DFT results

Compound; Space group; Case; Method; Remark; Result
HfZrO4; Pc; Rh on Hf's site, net spin 1 μB at charge -2 and 0 μB at charge -3, in a metastable form at charge -2; HISS; such values missed their lab check; "classical (Franck-Condon) emission energy for radiative electron capture at charge -2 0.82 eV; vertical photoionization energy for electron emission from charge state -3 3.24 eV"
corundum (alumina); -; substitutional Cu on the Al site, μ_tot(q = 0) = 2 μB, μ_tot(q = -1) = 1 μB; HISS; such values missed their lab check; "classical (Franck-Condon) emission energy for radiative electron capture at charge 0 5.38 eV; vertical photoionization energy for electron emission from charge state -1 7.86 eV; vertical photoluminescence energy for hole capture at charge -1 1.58 eV; vertical optical transition energy for hole ionization at q = 0 4.07 eV"
4H-silicon carbide; P63mc, hexagonal; complex of substitutional vanadium on the Si site and H at an interstitial site, quasi-cubic Si site, spin moment 0 μB in charge state +2 and 1 μB in charge state +1; HISS; such values missed their lab check; "classical (Franck-Condon) emission energy for radiative electron capture at charge +2 2.59 eV; vertical photoionization energy for electron emission from charge state +1 3.63 eV; vertical photoluminescence energy for hole capture at charge +1 0.05 eV; vertical optical transition energy for hole ionization at q = +2 1.10 eV"
monoclinic HfO2; P21/c; C on O's site next to La on Hf's site, on the O site with 4 Hf neighbours at a mean 2.20 Å, net spin 0 μB at charge -1 and 1 μB at charge -2, in a metastable form at charge -2; HISS; "a lower electronic state was found; the host also self-traps holes; such values missed their lab check"; vertical photoluminescence energy for hole capture at charge -2 2.35 eV
monoclinic zirconia; -; substitutional Se on the O site, O site surrounded by 3 Zr atoms averaging 2.09 Å away, m_tot(q = +3) = 1 μB, m_tot(q = +2) = 0 μB; r2SCAN; "it has rearranged away from the named sites; one charge is never the lowest (negative U); such energies were too low in their lab check"; classical (Franck-Condon) emission energy for radiative electron capture at charge +3 2.52 eV
cubic diamond (carbon); -; Se at a substitutional site, μ_tot(q = +1) = 1 μB, μ_tot(q = 0) = 0 μB; r2SCAN; such energies were too low in their lab check; "classical (Franck-Condon) emission energy for radiative electron capture at charge +1 0.75 eV; vertical photoionization energy for electron emission from charge state 0 1.46 eV; vertical photoluminescence energy for hole capture at charge 0 2.90 eV; vertical optical transition energy for hole ionization at q = +1 3.61 eV"
beta-Ga2O3; C2/m; Co on Ga's site, on the Ga site with 6 O neighbours at a mean 2.00 Å, net spin 1 μB at charge +1 and 0 μB at charge 0; HSE06; "the spin is unsure; the host also self-traps holes; such energies were too low in their lab check"; "vertical photoluminescence energy for hole capture at charge 0 0.27 eV; vertical optical transition energy for hole ionization at q = +1 1.66 eV"
bixbyite yttrium oxide; -; substitutional N on the O site, μ_tot(q = +3) = 2 μB, μ_tot(q = +2) = 1 μB; HISS; "it has rearranged away from the named sites; one charge is never the lowest (negative U); the host also self-traps holes; such values missed their lab check"; "vertical photoluminescence energy for hole capture at charge +2 0.23 eV; vertical optical transition energy for hole ionization at q = +3 3.11 eV"
hexagonal lanthanum oxide; -; substitutional Ge on the La site, net magnetization 1 μB (q = 0), 0 μB (q = -1), metastable geometry for q = -1; r2SCAN; "one charge is never the lowest (negative U); the host also self-traps holes; such energies were too low in their lab check"; "vertical photoluminescence energy for hole capture at charge -1 0.64 eV; vertical optical transition energy for hole ionization at q = 0 3.78 eV"
rutile germanium dioxide; -; substitutional Ag on the Ge site, net magnetization 0 μB (q = +1), 1 μB (q = 0), metastable geometry for q = +1; HISS; such values missed their lab check; "classical (Franck-Condon) emission energy for radiative electron capture at charge +1 2.87 eV; vertical photoionization energy for electron emission from charge state 0 4.88 eV; vertical photoluminescence energy for hole capture at charge 0 0.16 eV; vertical optical transition energy for hole ionization at q = +1 2.17 eV"
gallium nitride (GaN); -; complex of substitutional Mg on the Ga site and a missing Ga atom, net magnetization 2 μB (q = 0), 3 μB (q = -1), metastable geometry for q = 0; DD-r2SCAN; "may be a broken-symmetry spin state; the spin is unsure; such values missed their lab check"; "classical (Franck-Condon) emission energy for radiative electron capture at charge 0 1.85 eV; vertical photoionization energy for electron emission from charge state -1 2.90 eV; vertical photoluminescence energy for hole capture at charge -1 0.79 eV; vertical optical transition energy for hole ionization at q = 0 1.84 eV"
anatase TiO2; I41/amd; Sc on Ti's site, net spin 0 μB at charge +1 and 1 μB at charge 0; HSE06; "the same atoms are lower as another defect; the spin is unsure; may be a broken-symmetry spin state; such energies were too low in their lab check"; classical (Franck-Condon) emission energy for radiative electron capture at charge +1 1.52 eV